Simulation summary

[r²SCAN+rVV10] CoTi(100) slab (Pnma, #62), film 5.2 angstroms in thickness: work function = 3.5 eV